{"compound": "MgCdSeTe", "space_group": "No. 156", "method": "DFT (LDA)", "calculated band gap [eV]": 0.64}
{"compound": "TiMnIrGe", "space_group": "F-43m", "method": "DFT-PBEsol", "formation energy [eV per atom]": -0.57}
{"compound": "AgSb2F12", "space_group": "P-1", "method": "r²SCAN+D3(BJ)", "bulk modulus [GPa]": 20}
{"compound": "TiSi3C4", "space_group": "Amm2", "method": "DFT-PBEsol", "shear modulus (Hill average) [GPa]": 113.6, "Young's modulus (Hill average) [GPa]": 287.2, "Poisson's ratio (Hill average)": 0.264, "longitudinal speed of sound in a polycrystal [km/s]": 10.20, "transverse speed of sound in a polycrystal [km/s]": 5.776}
{"compound": "Na2MgSiS4", "space_group": "I-42m", "system": "on the lattice of Na2MgGeS4", "method": "DFT-HSE06", "calculated smallest direct gap [eV]": 4.534, "hole mass (harmonic mean over directions) [m_e]": 1.001}
{"compound": "Sc2TiCu", "space_group": "No. 123", "system": "uniaxial strain ε = -1% along [001]", "method": "PET-MAD-S 1.6 (machine-learned potential)", "energy relative to the unstrained cell [meV/atom]": 0.364, "uniaxial stress, positive in tension [GPa]": -0.595}
{"compound": "Cu4MnSi2S7", "space_group": "No. 5", "method": "DFT-PBEsol", "hole mass (harmonic mean over directions) [m_e]": 0.510, "largest spin moment on one atom [μB]": 4.015}
{"compound": "CdZn", "space_group": "No. 221", "method": "DFT-r2SCAN", "volume [Å³ per atom]": 18.2}